Simulation summary

Formula; Symmetry; Case; Method; Remark; Result
AgTi; P4/nmm; Cᵢ×, 32-atom supercell, Ag-rich conditions; LDA; -; defect formation energy -0.2 eV
YNbO4; P21; (100) surface, 15.6 Å film; PBEsol; doubtful: it includes the strain energy of another functional's geometry; surface formation energy 1.1 J/m^2
PdSeS; P2₁2₁2₁; Se_S×, 24-atom cell, μi = μi(pure element); LAK; doubtful: it includes the strain energy of another functional's geometry; defect formation energy 0.4 eV
Ba2SrTi3O9; P4mm; neutral O vacancy (site 6 of 6), 30-atom cell, from the pure elements; PBE; doubtful: it includes the strain energy of another functional's geometry; defect formation energy 4.9 eV
Bi₅Sb₃; R3m; Sn_Bi (next to 3 Sb), Sn doping level: 5%; r2SCAN; -; "lattice parameter a 8.900 Å; c lattice constant 12.20 Å; ⟨d⟩ from the doped site to its 3 NNs 2.965 Å; volumetric strain based on volume per atom -0.277 %"
GeAsSe; Pnna; -; HSE06@PBE; -; calculated minimum vertical band gap 2.438 eV
zinc-blende BP(110) surface; -; thickness t = 16.0 Å; PBEsol; -; E_vac − E_CBM 5.2 eV
Sn₂Ge₃Si₃; P3m1; -; GFN1-xTB (tight binding); -; "modulus of rigidity (Hill average) 28.33 GPa; Hill Young's modulus EH 74.72 GPa; C11 107.3 GPa; C12 50.12 GPa; C13 43.18 GPa; C33 131.3 GPa"